With r2SCAN ΔSCF on r2SCAN+rVV10 geometries, we obtain for a surface O atom (bonded to Si, and to Ir of the adsorbate; 0.4 Å below the adsorbate-free surface's top heavy atom) beside the adsorbed product of the step O-H* + Ir(MeCp)(chd) → O-Ir(chd)* + MeCpH (chd = 1,3-cyclohexadiene) on α-cristobalite SiO2(101) with 4.9 single silanols per nm² (coverage 0.61 per nm²) (remark: its lab check passed, but had no case like this; the product may have lower forms) an EB(O 1s) (adsorbate-free surface E_vac = 0, calibrated to one experimental line) of 536.80 eV, a ΔBE(O 1s) vs. the substrate peak of -1.18 eV, an O 1s initial-state shift vs. the substrate line of -0.11 eV and a relaxation contribution to the O 1s chemical shift with respect to the substrate peak of -1.07 eV.

Calculations on a surface O atom (bonded to 2 Hf, and to C of the adsorbate; 0.1 Å above the adsorbate-free surface's top heavy atom) beside intact adsorbed W(CO)6 on bare m-HfO₂(1̄11) surface (surface concentration Γ = 0.76 nm⁻²) with r2SCAN ΔSCF on r2SCAN+rVV10 geometries (remark: its lab check passed, but had no case like this) yield an EB(O 1s) (adsorbate-free surface E_vac = 0, calibrated to one experimental line) of 536.74 eV, a ΔBE(O 1s) vs. the substrate peak of 1.26 eV, an O 1s initial-state shift vs. the substrate line of 0.76 eV and a relaxation contribution to the O 1s chemical shift with respect to the substrate peak of 0.50 eV.